Computed values

Q: What does LDA on r²SCAN+rVV10 geometries give for a free-standing (101) film of 3 cation layers cut from rutile (P42/mnm) TiO2 (bare) (remark: not checked against measurements; these methods wrongly put other TiO2 phases below rutile)?
A: The energy relative to bulk rutile (P42/mnm) is 777.0 meV per cation.

Q: What does r²SCAN-D4//ωB97X-D3(BJ) give for the gas-phase dissociation TaCl3(OtBu) → TaCl3 + OtBu (remark: not checked against measurements; a ground state's spin is unsure)?
A: The bond cleavage energy at 0 K is 4.64 eV.